Simulation summary

With RPBE at r2SCAN's lattice, we obtain for magnesium substituting for aluminum adjacent to a hydrogen interstitial defect in rhombohedral LaAlO3 (space group R-3c) (C1-symmetric defect with net charge 0) (remark: may depend on the cell's size and k-points) a bond length H-O (at the defect) of 0.996 Å, a distance H···O (to the nearest acceptor that the defect's H faces) of 1.694 Å and a bond length Mg-H (at the defect) of 1.900 Å. Calculations on a vacant aluminum site adjacent to a hydrogen interstitial defect in theta-Al2O3 (charge state -1, Cs symmetry) with DFT-r2SCAN yield a bond length H-O (at the defect) of 0.971 Å, a distance H···O (to the nearest acceptor that the defect's H faces) of 2.131 Å and a net spin moment of 1 μB.